Simulation summary

According to DFT (r2SCAN), Pd7InSb2 [I4/mmm, No. 139] has a volume of 18 Å³ per atom.
At the r²SCAN+rVV10 level, La8SnSb5 [I-4, No. 82] shows a states at the Fermi level per eV per atom of its element (La 5d) of 1.51, a states at the Fermi level per eV per atom of its element (La 4f) of 0.14, a states at the Fermi level per eV per atom of its element (Sn 5s) of 0.010, a states at the Fermi level per eV per atom of its element (Sn 5p) of 0.26, a states at the Fermi level per eV per atom of its element (Sb 5s) of 0.009 and a states at the Fermi level per eV per atom of its element (Sb 5p) of 0.15.
According to hybrid DFT (HSE06), Cs2NaPuBr6 [Fm-3m, No. 225] has a calculated band gap of 3.5 eV.
According to DFT (r2SCAN), LaFeGa3 [Pm-3m, No. 221] has a formation energy of -0.4 eV per atom.
According to DFT (r2SCAN), FeNi3Pt4 [I4/mmm, No. 139] has a density of 15.8 g/cm³.
According to DFT (r2SCAN), CoPd [P4/mmm, No. 123] has a permittivity at 633 nm (ε1) of -13 and a permittivity at 633 nm (ε2) of 21.
According to r²SCAN+rVV10, BaPdScSe3 [P21/m] has a states at the Fermi level of 0.44 per eV per atom.
According to DFT (r2SCAN), the 151Eu Mössbauer spectrum of EuBeH4 [Pnma] has an isomer shift against EuF3 (Eu) of -12.1 mm/s, a quadrupole coupling (Eu) of -4.94 mm/s, a field gradient Vzz (Eu) of -3.93 ×10²¹ V/m² and a field gradient's asymmetry (Eu) of 0.60.